## diamond cubic Si, Sn–C defect pair (Sn_Si–C_i), charge 0, Cs symmetry, local vibrational mode: the highest of 3
HSE06 at r2SCAN's lattice results
ω_harm (64-site cell, 1 k-point): 1063 1/cm

## In-Ga-Zn oxide (amorphous, 5:1:6 metal atomic ratio), O atom (bonded to 1 Ga and 2 Zn at 1.82 to 1.95 Å), no defects, quench #3
LAK on r2SCAN geometries results
remark: such values missed their lab check; a learned potential made the glass
oxygen-17 quadrupolar coupling C_Q: 3.20 MHz

## low quartz (SiO2), Si self-interstitial, μ_tot(q = +4) = 0 μB, μ_tot(q = +3) = 1 μB, q = +3 in a metastable atomic configuration
r²SCAN results
remark: one charge is never the lowest (negative U); an unsure charge correction; from an extrapolated curve; such values missed their lab check
Franck–Condon relaxation energy in charge state +3 after a vertical transition from charge state +4: 3.01 eV

## the reaction SiH3OH* → SiH3* + OH* on W(110)
RPBE//rev-vdW-DF2 results
remark: not checked against measurements
surface reaction energy ΔE, each adsorbate in its own cell: 0.09 eV

## Mn5Si3-type Zr5Si3 in P6_3/mcm, #193, structure optimized with r2SCAN
HSE results
a-axis ρ₀λ figure of merit in the constant-mean-free-path approximation: 34.0 ×10⁻¹⁶ Ω m²
ρλ along the c axis at constant λ: 20.3 ×10⁻¹⁶ Ω m²
ρ_0λ from the directionally averaged conductivity in the constant-mean-free-path approximation: 27.8 ×10⁻¹⁶ Ω m²

## MoSi2 in I4/mmm, #139, C11b-type, [001] compression, transverse and shear stresses relaxed
r²SCAN results
lowest elastic wave modulus when strained 12% in compression: 141.6 GPa
lowest elastic wave modulus when strained 16% in compression: 71.7 GPa

## aqueous species MnO4⁻, singlet tetrahedral complex
B3LYP-D4/C-PCM with 12 explicit outer waters results
average Mn–O(oxo) bond length: 1.595 Å
mean number of solute–H···OH₂ hydrogen bonds to the outer waters: 0.0
mean number of hydrogen bonds donated to the solute by outer-shell water molecules: 4

## wurtzite AlN with Sc on 25% of the cation sites, (0001) film at +2% biaxial strain, one quasi-random Al36Sc12N48 cell
r2SCAN+rVV10 results
effective coordination of Al atoms: 4.0
mean Al bond length: 1.916 Å
effective coordination of Sc atoms: 4.0
mean Sc bond length: 2.095 Å
effective coordination of N atoms: 3.8
mean N bond length: 1.946 Å

## calcium–rubidium neutral-atom pair in isolation, lowest potential curve found, separated-atom asymptote set to zero
scalar-relativistic MP2 results
remark: not checked against measurements
interaction energy at a separation of 0.9 Å: 213.0 eV
interaction energy at a separation of 1 Å: 143.1 eV
interaction energy at a separation of 1.1 Å: 99.95 eV
interaction energy at a separation of 1.2 Å: 70.93 eV
interaction energy at a separation of 1.3 Å: 50.62 eV
interaction energy at a separation of 1.4 Å: 36.69 eV

## breaking of the Si-O bond in a cluster model of SiO2, SiF3-OSiH3, on reaction with HCl in the aqueous phase, 3 extra explicit H2O, [preassociated etchant] = 1 M, associative mechanism
LC-ωPBE-D3(BJ)/SMD//B3LYP-D4 results
remark: this method missed its lab check
Gibbs free energy of activation ΔG‡ at 25 °C for the greatest climb from the reactants or any previously reached minimum: 76.5 kJ/mol
common logarithm of the transition-state theory (TST) rate per bond per second with 1 molar pre-associated etchant at 25 °C: -0.6

## heavily As-doped Si3Ge (P-4m2) with 2.08% substitution on the Ge sublattice (2.5×10²⁰ cm⁻³), non-SOC calculation, ordered alloy host at its undoped r2SCAN lattice constants, periodic neutral impurity array
LAK on r2SCAN geometries results
remark: not checked against measurements; the sampled k-points may miss some valleys
penetration of the Fermi level into the conduction band of the impurity-free host with as many electrons in a uniform positive background: 0.225 eV

## SiCl3(ads) → SiCl2(ads) + Cl(ads) on the Rh(111) surface
optB88-vdW//rev-vdW-DF2 results
remark: the same calculation in rev-vdW-DF2 missed its lab check
activation energy (E_a) relative to the adsorbed reactant state: 0.13 eV

## Sr-site-substituted SrTiO3 in the perovskite structure (4 Ca per 8 f.u.), single SQS, (001) film under +1% biaxial strain, space group Pm, pseudocubic axes a ≤ b
DFT-LDA results
remark: the same calculation in r2SCAN+rVV10 missed its lab check; the perovskite cell's tilts and polarity may come from its cation order; for one orientation of the dopants; the cell is polar, so this may be a frozen ferroelectric's response; r2SCAN+rVV10 missed a lab check of how strain shifts anatase's soft mode; omits the quantum motion that keeps real SrTiO3 non-polar
frequency of the soft mode polarized along a: 129 1/cm
frequency of the soft mode polarized along b: 61 1/cm
soft-mode frequency (E ∥ c): 103 1/cm
soft-mode dielectric strength normalised to the sum over all polar phonons (E ∥ a): 0.12
b-axis soft-mode contribution normalized to the b-axis ionic dielectric constant: 0.59
ratio of the soft-mode dielectric strength to the ionic permittivity along c: 0.24

## bare Mo(110), reaction [C5H7O2]* + Mo(C6H6)2 → [C5H7O2]Mo(C6H6)* + C6H6 at a full inhibitor layer of acetylacetone (enol) (bound by Hacac → C5H7O2* + ½ H2; 3.3 per nm²), 1.54 nm² cell
r2SCAN+rVV10 results
remark: not checked against measurements; from a constrained structure, not a true saddle; the true top may be higher
activation barrier relative to the adsorbed state: 1.64 eV

## wurtzite AlN with Ca on 33.3% of the cation sites and Ta on 16.7% of the cation sites, stress-free, one quasi-random Al24Ca16Ta8N48 cell, single domain
HSE results
remark: not checked against measurements
elastic stiffness constant C11: 188 GPa
elastic stiffness constant C12: 97 GPa
elastic stiffness constant C13: 91 GPa
elastic stiffness constant C33: 131 GPa
elastic stiffness constant C44: 69 GPa

## AlRu in Pm-3m, #221, Fe dopant on a Ru site, rich conditions defined by equilibrium with the elemental solids or by vacancy formation energies falling to zero, other intermetallic or compound phases disregarded
r²SCAN results
remark: not checked against measurements
defect formation energy of dissolved Fe, Ru-rich chemical potentials, bulk Fe reference: 0.43 eV
defect formation energy of dissolved Fe, Al-rich chemical potentials, bulk Fe reference: -0.99 eV

## hexagonal La2O3 in P-3m1, #164, Al–O defect pair (Al_La–O_i), ground-state structure at each charge state q
DD-r2SCAN results
remark: not checked against measurements
min eig(P_ij), elastic dipole tensor, q = -2, E_F − E_VBM = 0 (positive for expansion): -2.6 eV
middle of the three eigenvalues of the elastic dipole P, charge state q = -2, Fermi level pinned at the VBM, P > 0 for expansion: 0.7 eV
largest principal value of the elastic dipole tensor in charge state -2 with the Fermi level at the VBM (positive for lattice expansion): 5.0 eV

## amorphous InGaZnO4 generated with a cooling rate of 270 K/ps, Zn atom (bonded to 4 O; 2.47 Å from the defect) at an O vacancy holding two H (charge +2; as one H on metal and a hydroxyl; the missing O was bonded to 1 In, 1 Ga and 2 Zn; nearest metals Ga at 1.8 Å, In at 2.1 Å, Zn at 2.4 Å, Zn at 2.5 Å and In at 3.5 Å)
HSE06 on r2SCAN geometries results
remark: such values missed their lab check; a learned potential made the glass
⁶⁷Zn quadrupolar coupling constant C_Q: -21.3 MHz

## gas-phase reaction Ti(OMe)4(PH3) → Ti(OMe)4 + PH3
PBE0-D3(BJ) results
remark: a ligand is only loosely held
initial-state Ti-P bond length for the ligand that is lost: 3.742 Å
total Wiberg-Mayer bond order to the dissociating ligand: 0.03
Q_Bader(L), L = leaving ligand, reactant geometry: 0.01 e
vertical electronic dissociation energy (unrelaxed fragments): 17 kJ/mol

## gas-phase reaction CH3CH(CH3)NCH2 → CH3CHCH2 + CH2NH
rev-vdW-DF2//PBE0-D3(BJ) results
remark: not checked against measurements
ΔH_r(T = 298 K): 93.4 kJ/mol

## TiCl4 adsorbed on a bare IrO2(110) slab, coverage 0.83 per nm², reacted: split into TiCl3 (on Ir and O) and Cl (on Ir), 1 Ti-Cl bond opened
vdW-DF2 results
remark: the same calculation in r2SCAN+rVV10 missed its lab check; the thin slab distorts; other products may be lower
reactive adsorption energy from the gas (negative if exothermic): -3.86 eV

## *AlH2F → *AlH2 + *F on the Al/Ni-terminated NiAl(110) facet
rev-vdW-DF2 results
breaking Al-F bond distance at the TS: 2.58 Å
absolute value of the transition-state imaginary frequency, frozen slab: 76 1/cm
net Bader charge on the adsorbate in the activated complex: -0.18 e
ZPE difference between transition state and initial state: -0.04 eV

## 1L-MoSe2 on polar 1L-In2S3 (α-In2Se3 type), 2×2 on √3×√3 cells, rotated by 30°, the polar layer strained to fit, as the polar layer's dipole switches from away from MoSe2 to toward it
HSE06-D3(BJ) on r2SCAN+rVV10 geometries results
remark: not checked against measurements
total-energy change per area, ΔE_tot/A: 1.17 meV Å⁻²

## gaseous Al2(NHtBu)2Cl4 in the saturated vapor over solid Al2(NHtBu)2Cl4, molecular solid, space group: P21/c, formula units per primitive cell: 2, packing: hypothetical, from the Ga analog
PBE0-D4//rev-vdW-DF2 results
remark: the same calculation in rev-vdW-DF2 missed its lab check on differences between like compounds; melting and decomposition are ignored; this method overstates metal-organics' vapor pressures, on average over tenfold; a very soft mode may overstate the entropy and pressure
mole fraction at the temperature giving a vapor pressure of 1 Torr: 1